DFT results

Task: estimate the HISS result for O interstitial near the amorphous HfO$_{2}$/amorphous InGaZn$_{4}$O$_{7}$ interface (3.3 Å into the amorphous InGaZn4O7 from interface 1, bonded to 1 O + 2 Zn at charge 0, bonded to 1 Hf + 3 Zn at charge -2) (remark: one site in one model; a metastable level in HSE06; includes a wider rearrangement of the stack; the defect moves or rebonds away from this site; not converged with the cell's size; its depth differs with its charge; the same calculation in HSE06 missed its lab check).
Answer: E(-1/-2) − E$_{V}$, with E$_{V}$ of amorphous InGaZn$_{4}$O$_{7}$ 1.66 eV

Task: estimate the HISS result for oxygen vacancy (V_O) close to the interface between amorphous Al$_{2}$O$_{3}$ and amorphous InGaZn$_{4}$O$_{7}$ (0.7 Å into the a-Al$_{2}$O$_{3}$ from interface 1) (remark: one site in one model; one charge is only metastable; includes a wider rearrangement of the stack; a lower structure may be missing; the same calculation in HSE06 missed its lab check).
Answer: E(+2/+1) − E$_{V}$, with E$_{V}$ of amorphous InGaZn$_{4}$O$_{7}$ 4.59 eV and E(+2/0) − E$_{V}$, with E$_{V}$ of amorphous InGaZn$_{4}$O$_{7}$ 3.84 eV